Formula  System  Functional  Remark  Result
InGaZnO₄:Ge (R3m) at a doping concentration of 4.9×10²⁰ cm⁻³ (4% of Ga replaced)  crystal with Ga and Zn segregated by layer, superlattice of neutral dopant atoms, dopant-free r2SCAN cell parameters  DFT (r2SCAN)  not checked against measurements  ⟨Δa/a⟩ expected on full cell relaxation 0.063 %; Δc/c upon cell relaxation -0.012 %; lattice strain perpendicular to the c axis upon cell relaxation 0.100 %; Δa/a per unit doping concentration 1.28 Å^3; calculated energy gap change attributable purely to doping-induced lattice strain -0.005 eV
amorphous indium-gallium oxide (1:1 In:Ga)  O atom (neighbours Ga at 1.87 Å (which has 4 O), Ga at 1.92 Å (5 O), Ga at 2.01 Å (5 O)), quenched, defect-free, sample ID 7  LAK ΔSCF on r²SCAN geometries  not checked against measurements; a learned potential made the glass  O 1s binding energy relative to the average for oxygen in the defect-free film 0.47 eV
hydroxylated (101) face of α-cristobalite SiO₂ with 4.9 OH nm⁻² present as single silanols  band of the Hf-O stretch of OH bonded to Hf and Ti (mixed with the Hf-O stretch of O bonded to Hf and Ti; skeletal bend at Ti bonded to three Cl and two O; one mode per cell) at the reacting site after the step Hf-O-H* + TiCl4 → Hf-O-TiCl3* + HCl (earlier: HfCl4 binds at O-H and loses Cl as HCl, then H2O replaces the grafted group's Cl with OH, releasing HCl (three times)), simulation cell of 1.6 nm²  rev-vdW-DF2  such values missed their lab check in r2SCAN+rVV10; the product may have lower forms  harmonic normal-mode frequency 537 1/cm
intermediate of the gas-phase ligand exchange WO2Cl2 + Al(N(CH3)2)3 → WO2(N(CH3)2)Cl + Al(N(CH3)2)2Cl  singlet state, old and new bonds both present  r²SCAN-D4//ωB97X-D3(BJ)  not checked against measurements  enthalpy change from the free reactants at 298 K -137.6 kJ/mol